According to HISS, thortveitite-type calcium pyroarsenate has a calculated smallest direct gap of 6.793 eV. At the hybrid DFT (HSE06) level, HIrSSe (space group R3m) shows a calculated smallest direct gap of 2.708 eV.